DFT results

At the DFT-r2SCAN level, Rh2FeV [#123] shows an interband contribution to ε2 at 0.5 eV of 39, an interband contribution to ε2 at 0.75 eV of 32, an interband contribution to ε2 at 1 eV of 27, an interband contribution to ε2 at 1.25 eV of 33, an interband contribution to ε2 at 1.5 eV of 38 and an interband contribution to ε2 at 2 eV of 48.

At the r2SCAN+rVV10 shifted to the HSE06 gap level, BaMnSnS4 [Fdd2] shows a photon energy at which the direct absorption coefficient reaches 1 μm⁻¹ of 3.21 eV, a calculated blueshift of the absorption onset from the bandgap of 0.04 eV, a photon energy at which the direct absorption coefficient reaches 10 μm⁻¹ of 3.39 eV, a coefficient of direct absorption for 589 nm light of 0.00 per μm and a theoretical maximum power conversion efficiency of a 0.5 μm thick solar cell from direct absorption of 2.8 %.